First-principles data

Q: What does DFT (PBEsol) give for orthorhombic Sn3Ga12Sb6Te2S [Fmm2]?
A: The ω_max(Γ) of the simulation cell is 238.4 cm⁻¹, the enthalpy of mixing ΔH_mix from the Fmm2 end members Ga4SnSb2Te and Ga4SnSb2S is 2.833 meV/atom, the νH is 0.267, the longitudinal wave speed cL in a polycrystal is 3.867 km/s, the shear sound speed (polycrystalline) is 2.182 km/s and the Debye temperature ΘD from the average sound velocity is 237.1 K.

Q: What does PET-MAD-S 1.6 (machine-learned potential) give for orthorhombic ordered HgSn2Te0.5S0.5Se2 [Cmmm]?
A: The ω_max(Γ) of the simulation cell is 154.1 cm⁻¹.

Q: What does MACE-MPA-0 (machine-learned potential) give for YScTa2N4O2 [Cm]?
A: The ω_max(Γ) of the simulation cell is 891.1 cm⁻¹.

Task: estimate the SevenNet-0 (machine-learned potential) result for tetragonal ordered UMo0.5W0.5N4 [I4/mmm].
Answer: ω_max(Γ) of the simulation cell 663.9 cm⁻¹

Task: estimate the MACE-MPA-0 (machine-learned potential) result for monoclinic ordered Sr0.75Ca0.25ZrN2 [C2/m].
Answer: ω_max(Γ) of the simulation cell 609.6 cm⁻¹

Q: What does SevenNet-0 (machine-learned potential) give for orthorhombic barium lead magnesium fluoride BaPb3Mg2F12 [Amm2]?
A: The ω_max(Γ) of the simulation cell is 506.3 cm⁻¹.

Q: What does MACE-MPA-0 (machine-learned potential) give for orthorhombic ordered CsK0.25Rb0.75HgTe [P222]?
A: The ω_max(Γ) of the simulation cell is 98.60 cm⁻¹ and the enthalpy of mixing ΔH_mix from the P4222 end members CsRbHgTe and CsKHgTe is 1.471 meV/atom.

Task: estimate the DFT (PBEsol) result for tetragonal Lu2SbPO8 [P-42m].
Answer: ω_max(Γ) of the simulation cell 895.7 cm⁻¹

Task: estimate the MACE-MPA-0 (machine-learned potential) result for monoclinic IrBaSO [P2_1/m] (remark: doubtful: it relaxed to a cell whose proportions differ from the given one's by over 8%).
Answer: ω_max(Γ) of the simulation cell 515.5 cm⁻¹ and enthalpy of mixing ΔH_mix from the Cmcm end members BaIrO2 and BaIrS2 27.66 meV/atom

Q: What does MACE-MPA-0 (machine-learned potential) give for monoclinic indium lanthanum selenide InLaSe3 [P2_1/m]?
A: The ω_max(Γ) of the simulation cell is 228.5 cm⁻¹.

Task: estimate the DFT-LDA result for Cu4I3Cl [P-43m].
Answer: ω_max(Γ) of the simulation cell 230.1 cm⁻¹ and enthalpy of mixing ΔH_mix from the F-43m end members CuI and CuCl 24.75 meV/atom

Task: estimate the PET-OMAD-S (machine-learned potential) result for LaCdInGaAl4 [P4mm].
Answer: ω_max(Γ) of the simulation cell 272.7 cm⁻¹

Task: estimate the HSE06 hybrid DFT result for cubic Ta-Rh-Cu compound TaRhCu4 [F-43m].
Answer: ω_max(Γ) of the simulation cell 384.8 cm⁻¹, νH 0.338, longitudinal wave speed cL in a polycrystal 5.045 km/s, shear sound speed (polycrystalline) 2.498 km/s and Debye temperature ΘD from the average sound velocity 357.7 K

Task: estimate the SevenNet-0 (machine-learned potential) result for Sr2CaMgCl8 [Immm].
Answer: ω_max(Γ) of the simulation cell 237.4 cm⁻¹ and enthalpy of mixing ΔH_mix from the Cmmm end members SrCaCl4 and SrMgCl4 1.191 meV/atom

Q: What does PET-OMAD-S (machine-learned potential) give for Cd3Pb5Sn2Se4Te6 [C2]?
A: The ω_max(Γ) of the simulation cell is 138.6 cm⁻¹.

Q: What does r2SCAN meta-GGA give for monoclinic Al2Ga4As3P3 [C2]?
A: The ω_max(Γ) of the simulation cell is 431.9 cm⁻¹ and the enthalpy of mixing ΔH_mix from the I-4m2 end members Ga2AlP3 and Ga2AlAs3 is 4.639 meV/atom.